{"compound": "reaction Ru(Cp)* → Ru(cyclo[CCHCHCHCH])* + H* on Ru(0001)", "method": "rev-vdW-DF2", "remark": "this method missed its lab check", "E_a from the adsorbed reactant [eV]": 0.96}
{"compound": "bond scission of adsorbed NHN that gives NH* and N* on molybdenum (321)", "method": "RPBE//rev-vdW-DF2", "E_a from the adsorbed reactant [eV]": 0.13}
{"compound": "the reaction Rh(EtCp)(chd)* → Rh(EtCp)* + chd* on Rh(111)", "system": "chd: 1,3-cyclohexadiene", "method": "r²SCAN+rVV10//rev-vdW-DF2", "remark": "the same calculation in rev-vdW-DF2 missed its lab check; a much lower path may exist; DFT didn't follow the whole path; the slab's lower magnetic state isn't used", "E_a from the adsorbed reactant [eV]": 2.16, "transition-state level on the energy profile, with the gas-phase reactant as zero [eV]": 0.25}